We ran RPBE//rev-vdW-DF2 on the reaction CH2CHCHCH* → CHCHCHCH* + H* on Mo(110) (remark: not checked against measurements) and found that its reaction energy (each species adsorbed separately) is -0.58 eV. When the reaction HfCp2Me2 → Hf(C5H5)Me2* + C5H5* (HfCp2Me2 = bis(cyclopentadienyl)dimethylhafnium) on clean (100)-oriented TiN surface (1.16 nm² supercell) is calculated with RPBE//r2SCAN+rVV10 (remark: not checked against measurements), the reaction energy (from the separated reactants to the adsorbed products) is 1.51 eV. When the bond scission of adsorbed BCl₃ that gives BCl₂* and Cl* on nickel (111) is calculated with rev-vdW-DF2 (remark: not checked against measurements), the reaction energy (each species adsorbed separately) is -0.71 eV. We ran RPBE//rev-vdW-DF2 on the reaction TiHI3* + H* → TiI3* + H2* on Al-terminated γ-TiAl(110) (remark: this method puts whole depositions too far uphill) and found that its reaction energy (each species adsorbed separately) is 0.77 eV. We ran optB88-vdW//r2SCAN+rVV10 on the reaction O-H* + IMe → O* and (IMe·H)* (IMe = 1,3-dimethylimidazol-2-ylidene) on methyl-functionalized amorphous SiO₂ (model of SiOCH) with 2.8 Si-CH₃/nm² and 1.4 OH/nm² (1.45 nm² supercell) (remark: not checked against measurements; one patch of a glass that a learned potential made; the slab may have a lower form) and found that its reaction energy (from the separated reactants to the adsorbed products) is -1.64 eV. When the reaction SiH2OCH(CH3)2* → CH3CH(CH3)O* + SiH2* on Si-terminated C49-TiSi2(021) (axes a < c < b) is calculated with RPBE//rev-vdW-DF2 (remark: not checked against measurements), the reaction energy (each species adsorbed separately) is -0.12 eV. When the reaction CH2NH* → CH2N* + H* on Ru(10-15) is calculated with optB88-vdW//rev-vdW-DF2 (remark: not checked against measurements), the reaction energy (each species adsorbed separately) is -0.21 eV. We ran RPBE//rev-vdW-DF2 on the conversion of adsorbed Al(CH₃)₂Cl and adsorbed TiBr₄ into adsorbed Al(CH₃)₂BrCl and adsorbed TiBr₃ on Al-terminated Al₃Ti(110) (remark: this method puts whole depositions too far uphill; an adsorbate has partly split; the program warned about an electronic state) and found that its reaction energy (each species adsorbed separately) is -0.25 eV. We ran r2SCAN+rVV10 on the reaction H* + H* → H2(g) (recombinative desorption) at two bonded surface atoms (Ga-H and N-H) on otherwise clean Al₀.₂₅Ga₀.₇₅N(101̄0) surface (1.29 nm² surface cell) (remark: not checked against measurements; one random arrangement of the alloy) and found that its reaction energy (to the separated products) is 1.97 eV, its reaction energy (to the adsorbed products, before desorption) is 1.80 eV and its desorption energy of the gaseous product is 0.17 eV. We ran HSE06-D3(BJ)//r2SCAN+rVV10 on the reaction Cl* + PH3 → PH2* + HCl on Cl-passivated Si(100)-2×1 with each dimer atom bonded to one Cl (1.18 nm² supercell) (remark: not checked against measurements; the gaseous product is hardly bound there) and found that its reaction energy (from the separated reactants to the adsorbed products) is 0.58 eV. We ran optB88-vdW//rev-vdW-DF2 on the elementary step CHCHC* → C₂H₂* + C* on the Mo/N termination of β-Mo₂N(001) (remark: not checked against measurements) and found that its reaction energy (each species adsorbed separately) is -0.98 eV. We ran r2SCAN+rVV10 on the reaction Zn (adatom) + In (top layer) → Zn (top layer) + In (adatom) (an adatom's exchange into the top layer) on InN(101̄0) surface without adsorbates (1.61 nm² surface cell) (remark: not checked against measurements) and found that its reaction energy is -0.67 eV. When SiI₃OH* → SiI₂OH* + I* on the Mo/Si-terminated (110) surface of tetragonal MoSi₂ is calculated with RPBE//rev-vdW-DF2 (remark: not checked against measurements), the reaction energy (each species adsorbed separately) is -0.82 eV. We ran r2SCAN+rVV10 on the reaction C2H3O2* + H* → AcOH at a full inhibitor layer of acetic acid (bound by AcOH + OH* → C2H3O2* + H2O; 3.4 per nm²) on amorphous WO3 with 4.1 OH per nm² (a model of tungsten's native oxide) (1.46 nm² cell) (remark: this method missed its lab check on layers' densities and losses; one patch of a glass that a learned potential made) and found that its reaction energy (to the adsorbed products) is 0.64 eV, its reaction energy (to the separated products) is 1.48 eV and its desorption energy of the gaseous product is 0.85 eV. We ran optB88-vdW//rev-vdW-DF2 on dissociation of adsorbed NH₃ into adsorbed NH₂ and an adsorbed H atom on Ni-terminated δ-Ni₂Si(100) (axes b < a < c) (remark: not checked against measurements) and found that its reaction energy (each species adsorbed separately) is 0.20 eV. We ran RPBE//rev-vdW-DF2 on the fragmentation of the cyclic adsorbate C(CH₂CH₃)(SiH₂)CHCHCHCH into ethyl-Cp and SiH₂ adspecies on the nickel/silicon-terminated (111) facet of NiSi (remark: not checked against measurements) and found that its reaction energy (each species adsorbed separately) is -0.86 eV. When the reaction H(g) + F* → HF(g) (abstraction by a radical) at a surface Ge atom on Ge(111)-F surface (1.25 nm² surface cell) is calculated with rev-vdW-DF2//r2SCAN+rVV10 (remark: not checked against measurements), the reaction energy (from the separated reactants to the separated products) is -1.98 eV. We ran ωB97M-V//r2SCAN+rVV10 on the reaction SiH2Cl* + H* → SiH2* + HCl(g) (elimination from an adsorbed fragment; the group's Cl leaves with the other site's H, and its Si atom bonds to that site) at two neighbouring atoms of a step's edge (Si-SiH2Cl and Si-H) on otherwise H-covered 4H-SiC(000-1) with bilayer steps (2.62 nm² cell) (remark: not checked against measurements) and found that its reaction energy (to the separated products) is 2.55 eV, its reaction energy (to the adsorbed products, before desorption) is 2.30 eV and its desorption energy of the gaseous product is 0.24 eV. We ran RPBE//rev-vdW-DF2 on the reaction Mo(PF3)3* → Mo(PF3)2* + PF3* on Si-terminated Mo3Si(110) (remark: this method puts whole depositions too far uphill) and found that its reaction energy (each species adsorbed separately) is -0.10 eV. We ran ωB97M-V//r2SCAN+rVV10 on the reaction ZrCl4 → ZrCl3* + Cl* on non-crystalline HfO₂ with 6.7 surface OH groups per square nanometer (1.19 nm² supercell) (remark: not checked against measurements; one patch of a glass that a learned potential made) and found that its reaction energy (from the separated reactants to the adsorbed products) is -2.41 eV. We ran rev-vdW-DF2 on the reaction CHNH2* → CNH2* + H* on Al/Ni-terminated NiAl(110) (remark: not checked against measurements) and found that its reaction energy (each species adsorbed separately) is 0.14 eV. We ran RPBE//r2SCAN+rVV10 on the etch step (*N)SiF3 + NH3(g) → *NH + SiF3(NH2)(g) (NH3 breaking the last Si-N back bond; once the site has reacted with 2 HF) on β-Si₃N₄(0001) surface with 6.0 NH₂ and 6.0 NH groups per nm² (1.50 nm² surface cell) (remark: not checked against measurements; the by-product is still bonded) and found that its reaction energy (from the separated reactants to the adsorbed products, before desorption) is 0.08 eV and its desorption energy of the gaseous product is -0.47 eV. We ran rev-vdW-DF2//r2SCAN+rVV10 on the reaction SiCl3* → SiCl2* + Cl* (decomposition of an adsorbed fragment; the group's Cl moves to a surface Ge atom that is two bonds from its site, and its Si atom bonds to a surface Ge atom that is two bonds from its site) at the two atoms of one dimer (Ge-SiCl3 and Ge-Cl) on otherwise clean Si(001)-2×1, with its top layer of Ge (2.36 nm² cell) (remark: not checked against measurements; a state with two lone dangling bonds may have a lower, spin-polarized form) and found that its reaction energy is 0.53 eV. We ran r2SCAN+rVV10//rev-vdW-DF2 on cyclo[C(CH)CCHCHCH](ad) → CHCCHCHCHC(ad) on IrSi(011) (Si-terminated, axes b < a < c) (remark: not checked against measurements) and found that its reaction energy (each species adsorbed separately) is 0.87 eV. We ran r2SCAN+rVV10//rev-vdW-DF2 on the bond scission of adsorbed CH₃C(CH₂)CH₃ that gives CH₃C(CH)CH₃* and H* on copper (111) (remark: not checked against measurements) and found that its reaction energy (each species adsorbed separately) is 0.47 eV. We ran RPBE//rev-vdW-DF2 on the surface step TaHF₄* + H* ⟶ TaF₄* + H₂* on Al₃Ta(110) terminated by Al (remark: this method puts whole depositions too far uphill) and found that its reaction energy (each species adsorbed separately) is -0.02 eV. We ran HSE06-D3(BJ)//r2SCAN+rVV10 on the reaction N (adatom) + Sb (top layer) → N (top layer) + Sb (adatom) (an adatom's exchange into the top layer) on otherwise bare Si(001)-2×1 surface with a full top layer of Sb atoms (2.36 nm² surface cell) (remark: not checked against measurements) and found that its reaction energy is -2.20 eV. We ran r2SCAN+rVV10//rev-vdW-DF2 on the step c-[CH(SiI₂)CHCHCHCH](ad) → c-[CH(SiI)CHCHCHCH](ad) + I(ad) on the Si-terminated (011) facet of PtSi (b < a < c) (remark: not checked against measurements) and found that its reaction energy (each species adsorbed separately) is -0.41 eV. When SiF₂I_ads → SiFI_ads + F_ads on silicon-terminated NbSi₂(101̄2) is calculated with optB88-vdW//rev-vdW-DF2 (remark: not checked against measurements), the reaction energy (each species adsorbed separately) is 0.38 eV. We ran ωB97M-V//r2SCAN+rVV10 on the reaction Hacac → acac* + H* (by O-H scission; Hacac = acetylacetone (enol)) on non-crystalline Al₂O₃ with 7.2 surface OH groups per square nanometer (1.11 nm² supercell) (remark: not checked against measurements; one patch of a glass that a learned potential made; the slab has a lower form) and found that its reaction energy (from the separated reactants to the adsorbed products, with the surface annealed) is -1.20 eV. We ran optB88-vdW//rev-vdW-DF2 on the reaction SiH2Cl2* → SiH2Cl* + Cl* on Co/Si-terminated CoSi(100) (remark: not checked against measurements) and found that its reaction energy (each species adsorbed separately) is -0.08 eV. We ran PBE0-D3(BJ) on r2SCAN+rVV10 geometries on the reaction Si-CH3 + HF → Si-F + CH4 of one molecule with one Si-CH3 bond in hydrogenated amorphous silicon carbonitride (SiCN:H) with 39% H (modelled as Si36N22C28H54) (at one 1.87 Å bond picked for a low transition state, with the attacked Si bonded to 2 N and 2 C, and the leaving C to 3 H and 1 Si at angles of 110°, 111° and 113° to the bond) (remark: the same calculation in r2SCAN+rVV10 missed its lab check on reaction energies; the glass is a bond-switching model) and found that its reaction energy (from the free gas and the empty glass, with the by-product removed to the gas, negative if favourable) is -1.49 eV.